Calculated properties

zincblende GaAs (space group F-43m), interstitial Cl diffusion, path: the lowest for long-range travel, charge -1; r2SCAN (remark: this method missed its lab check); migration volume ΔV_m = ∂E_m/∂P 3.0 Å³; minimum ∂E_m/∂ε_biax over orientations, (001) plane, tensile strain positive -20 meV/%; maximum ∂E_m/∂ε_biax over orientations, (001) plane, tensile strain positive -5 meV/%; min. dE_m/dε over orientations (uniaxial stress ∥ [110], tensile ε > 0) -63 meV/%; largest (most positive) strain coefficient of the migration energy among orientations, under uniaxial tension along [110] 43 meV/%
cubic InP (space group F-43m), migration of the Zr_In–V_In pair, path: the lowest for long-range travel, charge -2; PBEsol (remark: the same calculation in r2SCAN missed its lab check); migration volume ΔV_m = ∂E_m/∂P 2.8 Å³; minimum ∂E_m/∂ε_biax over orientations, (001) plane, tensile strain positive -50 meV/%; maximum ∂E_m/∂ε_biax over orientations, (001) plane, tensile strain positive 47 meV/%; min. dE_m/dε over orientations (uniaxial stress ∥ [110], tensile ε > 0) -31 meV/%; largest (most positive) strain coefficient of the migration energy among orientations, under uniaxial tension along [110] 44 meV/%
W (space group Im-3m), migration of the Mn_W–V_W pair, path: the lowest for long-range travel; PBEsol (remark: this method missed its lab check); migration volume ΔV_m = ∂E_m/∂P -0.3 Å³; minimum ∂E_m/∂ε_biax over orientations, (110) plane, tensile strain positive -57 meV/%; maximum ∂E_m/∂ε_biax over orientations, (110) plane, tensile strain positive 69 meV/%; min. dE_m/dε over orientations (uniaxial stress ∥ [100], tensile ε > 0) 1 meV/%; largest (most positive) strain coefficient of the migration energy among orientations, under uniaxial tension along [100] 4 meV/%
rhombohedral LaAlO3 (space group R-3c), Ga migration by the interstitial mechanism, path: the lowest for long-range travel along one line, charge +3; r2SCAN (remark: rough, as the host's stress is far from linear; a rival form or path lies close; not checked against measurements); migration volume ΔV_m = ∂E_m/∂P 5.7 Å³; rate of change of the diffusion barrier with equibiaxial tensile strain in the (001) plane -253 meV/%; min. dE_m/dε over orientations (uniaxial stress ∥ [100], tensile ε > 0) -302 meV/%; largest (most positive) strain coefficient of the migration energy among orientations, under uniaxial tension along [100] 120 meV/%
Al (space group Fm-3m), migration of the Au_Al–V_Al pair, path: the lowest for long-range travel; PBEsol (remark: a rival form or path lies close; this method missed its lab check); migration volume ΔV_m = ∂E_m/∂P 3.8 Å³; minimum ∂E_m/∂ε_biax over orientations, (111) plane, tensile strain positive -32 meV/%; maximum ∂E_m/∂ε_biax over orientations, (111) plane, tensile strain positive -3 meV/%; min. dE_m/dε over orientations (uniaxial stress ∥ [100], tensile ε > 0) -41 meV/%; largest (most positive) strain coefficient of the migration energy among orientations, under uniaxial tension along [100] 12 meV/%
BN (space group F-43m), K migration by the interstitial mechanism, path: the lowest for long-range travel, charge +1; HSE06 (remark: a rival form or path lies close; not checked against measurements); migration volume ΔV_m = ∂E_m/∂P 2.2 Å³; minimum ∂E_m/∂ε_biax over orientations, (001) plane, tensile strain positive -123 meV/%; maximum ∂E_m/∂ε_biax over orientations, (001) plane, tensile strain positive -14 meV/%; min. dE_m/dε over orientations (uniaxial stress ∥ [110], tensile ε > 0) -254 meV/%; largest (most positive) strain coefficient of the migration energy among orientations, under uniaxial tension along [110] 181 meV/%